Nb2MoO6 [P2/c] by r2SCAN+U -> highest phonon frequency ω_max 733 cm-1, highest zone-centre LO frequency 733 cm-1, ⟨ωph⟩ 367 cm-1, Debye temperature θD from the average phonon frequency 704 K, maximum phonon gap 0 cm-1, ZPE 68.2 meV/atom
ScSiSe3 [R-3, no. 148] by r2SCAN+rVV10 -> highest phonon frequency ω_max 572 cm-1, ⟨ωph⟩ 201 cm-1, Debye temperature θD from the average phonon frequency 386 K, maximum phonon gap 131 cm-1, ZPE 37.4 meV/atom, specific isochoric heat capacity cv at T = 298 K 0.365 kJ/(kg K)
NbFeAs [Pnma, no. 62] by r2SCAN -> highest phonon frequency ω_max 296 cm-1, ⟨ωph⟩ 182 cm-1, Debye temperature θD from the average phonon frequency 350 K, maximum phonon gap 0 cm-1, ZPE 33.9 meV/atom, specific isochoric heat capacity cv at T = 298 K 0.311 kJ/(kg K)
Zn2P2S6 [C2/m, no. 12] by r2SCAN+rVV10 -> highest phonon frequency ω_max 606 cm-1, highest zone-centre LO frequency 600 cm-1, ⟨ωph⟩ 255 cm-1, Debye temperature θD from the average phonon frequency 489 K, maximum phonon gap 106 cm-1, ZPE 47.4 meV/atom